Simulation summary

Within GFN1-xTB (tight binding), Ge₂Si (Imma) is found to have a volume of 23.5 Å³ per atom.
Within PET-OMat-S (machine-learned potential), TiCo2Ge (Fm-3m) is found to have a lowest optical phonon at the zone centre (negative if imaginary) of 191.2 cm⁻¹.